DFT results

Compound & Space group & Case & Method & Change in the relaxation volume on pairing [Å³] & Largest displacement of a host atom [Å] & Bader charge of Al [e] & Shortest Al-Mo distance [Å] & Displacement of Al off the lattice site [Å] & Bader charge of H [e] \\
\hline
Mo & Im-3m & Al-H pair (Al on Mo's site and interstitial H), 108-site supercell, 1.81 Å apart, sharing 2 host neighbours, H beside 3 Mo & r2SCAN & -0.4 & 0.06 & 1.22 & 2.68 & 0.14 & -0.68 \\